r²SCAN with HSE06 band edges gives Auᵢ in Si (growth conditions chosen to minimise the dopant's formation energy, Au chemical potential -0.02 eV referenced to the element) (remark: a lower state may be missing; the defect may not keep this charge in a larger cell; not checked against measurements) a formation energy with Fermi level at valence band top (charge +2) of 2.69 eV.

rev-vdW-DF2 predicts that the elementary step RhCl(PF₃)* → RhCl* + PF₃* on Rh(111) at an O precoverage of 6.0 nm⁻² (supercell area of 1.01 nm²) (remark: the barrier may be too high, as the path starts above the reactants' lowest state; the layer rearranges into a higher form than its reference, and a lower one may exist; the barrier may be too low, as DFT didn't follow the whole path) has a Rh-P distance in the transition state (breaking bond) of 3.11 Å, a magnitude of the transition state's imaginary frequency (rigid slab) of 44 cm-1, a net Bader charge on the adsorbate in the transition state of -0.05 e and a zero-point correction to the forward barrier of -0.03 eV.

RPBE + transition-state theory with r²SCAN vibrations predicts that TiSi₂ (Cmcm, no. 63) (Ti excess of 0.2 at.%) (remark: the same calculation in r2SCAN missed its lab check on diffusion in compounds; leaves out a mechanism that could be faster; a lower path may exist) has a Arrhenius activation energy at 300 °C of the net-transport (not tracer) diffusivity of Si (along b) of 1.67 eV, a log10 of the net-transport (not tracer) diffusivity of Si in cm²/s at 100 °C (along b) of -25.3, a log10 of the net-transport (not tracer) diffusivity of Si in cm²/s at 300 °C (along b) of -17.3 and a log10 of the net-transport (not tracer) diffusivity of Si in cm²/s at 400 °C (along b) of -15.1.

PBE0-D3(BJ)//ωB97X-D3(BJ) gives gaseous BHFCl (name: chlorofluoroborane) a vertical ionization energy of 12.23 eV and an adiabatic ionization energy of 11.76 eV.

ωB97M-V/SMD//B3LYP-D4 predicts that the Si–N bond-breaking reaction between HF₂⁻ and a cluster mimicking silicon nitride (Si(NHSiH₃)₂(OH)-NHSiH₃) under aqueous conditions (associative attack at 1 molar etchant, with 3 more water molecules included explicitly) (remark: this method missed its lab check; ωB97M-V's Si-N barriers are far below those from measured etch rates) has a gas-phase electronic part of the Gibbs energy barrier at 25 °C of -105.5 kJ/mol, a continuum solvation part of the Gibbs energy barrier at 25 °C of 85.9 kJ/mol, a zero-point part of the Gibbs energy barrier at 25 °C of 14.6 kJ/mol, a thermal enthalpy part of the Gibbs energy barrier at 25 °C of -2.9 kJ/mol and an entropic (-TΔS) part of the Gibbs energy barrier at 25 °C of 61.7 kJ/mol.

transition-state theory on rev-vdW-DF2 with r²SCAN+rVV10's prefactor predicts that one Mn adatom on H-terminated Ru(0001) with H in every fcc hollow (remark: the same calculation in r2SCAN+rVV10 missed its lab check on barriers) has a rate per path of hopping in the easiest direction (25 °C) of 8.1e+07 s⁻¹, a rate per path of hopping in the easiest direction (100 °C) of 6.9e+08 s⁻¹, a rate per path of hopping in the easiest direction (250 °C) of 8e+09 s⁻¹ and a rate per path of hopping in the easiest direction (400 °C) of 3.1e+10 s⁻¹.

ωB97M-V without VV10//ωB97X-D3(BJ) predicts that gaseous SnMe(OH)2 (name: dihydroxo(methyl)tin) has a dipole moment of 1.76 D.

PBEsol ΔSCF on r²SCAN+rVV10 geometries gives a surface Ti atom (bonded to 5 N, and to F of the adsorbate; 0.1 Å below the adsorbate-free surface's top heavy atom; one of 2 alike) beside intact adsorbed hexafluorobutadiene on clean TiN(100) slab (coverage 0.86 × 10¹⁴ cm⁻²) (remark: its lab check passed, but had no case like this; partly dissociated, with a bond stretched by over 18%; its calibration, in a metal, may not carry over; at best metastable, as a reacted form is lower) a core-level Ti 2p3/2 binding energy (from the Fermi level, calibrated to one measured line) of 455.01 eV.

PBEsol ΔSCF on r²SCAN+rVV10 geometries gives a C atom (in C4F6; bonded to F and 2 C, and to Si of the surface) of reacted hexafluorobutadiene (turned into C5H3F6 (with CH3 from the slab, on Si)) on α-cristobalite SiO₂(101) with a surface Si–CH₃ density of 4.9 nm⁻² (coverage 0.61 × 10¹⁴ cm⁻²) (remark: not checked against measurements; other products may be lower) a core-level C 1s binding-energy shift (relative to C bonded to 2 C and F in gaseous C4F6) of -1.77 eV.

optB88-vdW//rev-vdW-DF2 predicts that the reaction HCOOH* + O* → HCOO* + OH* on W(110) (remark: the same calculation in rev-vdW-DF2 missed its lab check) has an activation barrier from the separately adsorbed reactants of 0.47 eV.

PBEsol gives oxygen displaced off-center from the silicon lattice site in MoSi₂ (I4/mmm, no. 139) (remark: not checked against measurements) a formation energy relative to that of O's most stable site (extreme Mo-rich limit, where a native defect costs no energy) of 0.00 eV, a formation energy relative to that of O's most stable site (extreme Si-rich limit, where a native defect costs no energy) of 4.85 eV and a formation energy relative to that of O's most stable site (chemical potentials midway between their two extremes) of 0.53 eV.

r²SCAN+rVV10 predicts that a surface Al atom (bonded to 9 Al, and to Cl and Mo of the adsorbate; 0.1 Å above the adsorbate-free surface's top heavy atom) beside the adsorbed product of the step MoOCl4 → MoOCl3* + Cl* on uncovered (111) face of aluminum (coverage 0.91 × 10¹⁴ cm⁻²) (remark: the product may have lower forms) has a shortest bond length Al-Al of 2.72 Å, a longest bond length Al-Al of 2.99 Å, a bond length Al-Cl (to the adsorbate) of 2.57 Å and a bond length Al-Mo (to the adsorbate) of 2.98 Å.

DD-RSH-CAM predicts that Al on As's site in alpha-As2Te3 (C2/m) (on the 4i site with 6 Te neighbours at a mean 2.88 Å) (remark: a further charge may be stable; this method missed its lab check) has an only stable charge of 0.00 e.

HISS + transition-state theory with a kT/h prefactor gives a near-interface Si dangling bond with three O back-bonds at SiO₂/Si(001) (3.1 Å into the amorphous SiO2 from interface 1, total charge 0, reaction: Si• + H2 → Si-H + H) (remark: one path at one site in one model; the products have a lower arrangement; the same calculation in HSE06 missed its lab check) a log10 of the zero-point-corrected reverse rate per second (at 125 °C) of 10.0 and a log10 of the zero-point-corrected reverse rate per second (at 400 °C) of 11.4.

r²SCAN+rVV10 predicts that a freestanding HfO₂ membrane with (101) faces and 16 cation layers, derived from the polar oIII polymorph (Pca2_1) (bare slab, polar direction along c, face labels follow the polarization of the bulk-truncated structure) (remark: not checked against measurements; the film left that phase as it relaxed, and what it became depends on the search; the phase may yet survive in DFT; a lower form may have been missed) has a spacing between cation layers 1 and 2 (counted from the polarization's positive face) of 1.718 Å, a spacing between cation layers 2 and 3 (counted from the polarization's positive face) of 1.916 Å, a spacing between cation layers 3 and 4 (counted from the polarization's positive face) of 1.947 Å, a spacing between cation layers 4 and 5 (counted from the polarization's positive face) of 1.869 Å, a spacing between cation layers 5 and 6 (counted from the polarization's positive face) of 1.821 Å and a spacing between cation layers 6 and 7 (counted from the polarization's positive face) of 1.961 Å.

HSE06 on r²SCAN geometries predicts that a Ga atom (bonded to 6 O; 3.98 Å from the defect) at an O vacancy (charge +2; the missing O was bonded to 3 Ga; nearest metals Ga at 2.4 Å, Ga at 2.5 Å, Ga at 2.6 Å, Ga at 3.5 Å and Ga at 3.5 Å) in amorphous Ga2O3 (remark: such values missed their lab check; a learned potential made the glass; includes a lasting rearrangement of the glass) has a quadrupole coupling C_Q of ⁷¹Ga of -20.8 MHz.

LAK on r²SCAN geometries gives an In atom (bonded to 5 O; 3.14 Å from the defect) at interstitial H (charge +1; as a hydroxyl; nearest metals In at 2.7 Å, In at 2.7 Å, In at 2.8 Å, In at 3.0 Å and In at 3.1 Å) in amorphous In-Ga-Zn oxide (In:Ga:Zn = 4:1:1) (remark: such values missed their lab check, which had only other elements; a learned potential made the glass; the structure isn't a minimum in HSE06; includes a lasting rearrangement of the glass; the sign means little, as η is near 1) a quadrupole coupling C_Q of ¹¹⁵In of -349 MHz.

r²SCAN-D4//ωB97X-D3(BJ) gives the gas-phase dissociative electron attachment e⁻ + AsH2(SiMe3) → AsH(SiMe3)⁻ + H (remark: not checked against measurements) a thermochemical threshold energy at 0 K of 1.54 eV.

HSE06 predicts that Ge(Zr) in monoclinic ZrO₂ (P2₁/c, no. 14) (charge +1, spin 1/2, about C1 symmetry, nucleus: Ge with 6 O at 1.85 to 2.18 Å, part of the defect, 2.88 Å from the atom with the most spin) (remark: the isotropic part lacks core polarization) has an isotropic ⁷³Ge hyperfine coupling a of -0.44 MHz and an axial ⁷³Ge hyperfine coupling b (A∥ = a + 2b) of -0.09 MHz.

PBEsol predicts that the polar o-phase of Hf₀.₅Zr₀.₅O₂ (Pca2₁) ((011) film, in-plane biaxial strain +3%, a single quasi-random Hf₁₆Zr₁₆O₆₄ configuration) (remark: not checked against measurements) has a mean static permittivity (at fixed strain) of 28.6, a static permittivity normal to the film (at fixed strain) of 28.6, a mean optical permittivity of 5.30, a static permittivity along the long axis a (at fixed strain) of 23.4, a static permittivity along b (at fixed strain) of 31.0 and a static permittivity along the polar axis c (at fixed strain) of 31.2.

DD-RSH-CAM predicts that Ca on W's site in 2H-WS2 (P63/mmc) has a zero phonon line (hole capture at charge -2) of 0.84 eV, a relaxation energy (hole capture at charge -2) of 0.11 eV, a mean phonon energy (hole capture at charge -2) of 16 meV, a lower bound on the Huang Rhys factor (hole capture at charge -2) of 6.9, a classical barrier to nonradiative capture (hole capture at charge -2) of 1.20 eV and an emission peak if radiative (hole capture at charge -2) of 0.73 eV.

HSE06 gives barium-doped Hf₀.₂₅Zr₀.₇₅O₂ in the polar Pca2_1 phase, Ba on 6.25% of cation sites with compensating V_O on 3.12% of O sites (no applied stress, random alloy modelled by one Zr₂₃Hf₇Ba₂O₆₂ SQS, single-domain, axis convention: 1 the longest axis, 3 parallel to P on the fluorite-referenced branch) (remark: not checked against measurements) an elastic constant C44 of 82 GPa, an elastic constant C55 of 66 GPa and an elastic constant C66 of 91 GPa.

r²SCAN+rVV10 gives bis(cyclopentadienyl)dimethylhafnium adsorbed on a-WO₃ surface (4.1 OH nm⁻²) representing the native oxide of tungsten (surface cell area 1.46 nm²) (remark: one patch of a glass that a learned potential made) a shortest distance from the molecule's C to the surface's H of 2.06 Å and a net Bader charge of the adsorbed molecule of 0.07 e.

RPBE//rev-vdW-DF2 predicts that CH₂CCH₂* → CH₂C* + CH₂* on Si-terminated IrSi(011) (lattice parameters b < a < c) (remark: not checked against measurements) has a reaction energy (each species adsorbed separately) of 0.31 eV.